Simulation summary

Na(CH4ON2)Cl·H2O [C2]
functional: r²SCAN and r²SCAN+rVV10
highest infrared-active longitudinal optical mode frequency: 3615 cm-1